crystal, system, theory, remark, result
H-passivated Si(100)-2×1 surface made up of H–Si–Si–H dimers, "band of the Si-Si stretch of Si bonded to three C and Si (mixed with the motion of the slab's own bonds; one mode per cell) at the reacting site after the step Si-H* + SiMe3Cl → Si-SiMe3* + HCl, 1.2 nm² supercell", rev-vdW-DF2, the product may have lower forms, mean length of the bonds involved in the stretch 2.375 Å
β-Si3N4(0001) with 6.0 NH2 and 6.0 NH per nm², "band of the N-C stretch of CH2 bonded to C and N (mixed with the N-C stretch of CH3 bonded to N; rock of CH3 bonded to C; 2 modes per cell) at the reacting site after the step N-H* + Hf(NEtMe)4 → N-Hf(NEtMe)3* + HNEtMe, 1.5 nm² cell", rev-vdW-DF2, the product may have lower forms, mean length of the bonds involved in the stretch 1.458 Å
α-cristobalite SiO2(101) with 4.9 single silanols per nm², "band of the Si-O stretch of O bonded to Ru and Si (one mode per cell) at the reacting site after the step O-H* + Ru(EtCp)(dmpd) → O-Ru(EtCp)* + Hdmpd (dmpd = 2,4-dimethylpentadienyl), 1.6 nm² cell", r2SCAN+rVV10, the product may have lower forms, mean length of the bonds involved in the stretch 1.592 Å; bond-parallel Cartesian force constant k∥ between the two bonded atoms 31.0 eV/Å²; weight of the assigned motion in the band 67 %
"hydroxylated α-Al2O3(0001), with 15.3 bridging OH per nm²", "band of the O-H stretch of hydrogen-bonded OH bonded to two Al (the 4th highest in wavenumber of 4 such; one mode per cell) at the reacting site before the step O-H* + O-MoF5* → (O)2MoF4* + HF (earlier: MoF6 binds at O-H and loses F as HF), 1.4 nm² cell", rev-vdW-DF2, -, mean length of the bonds involved in the stretch 0.985 Å